Calculated properties

SrCaIr4 (F-43m) was studied in DFT-r2SCAN, where its magnetic moment equals 0.16 μB per atom.
Within DFT-r2SCAN, Ir2CoAl (Fm-3m) is found to have a magnetic moment of 0.68 μB per atom.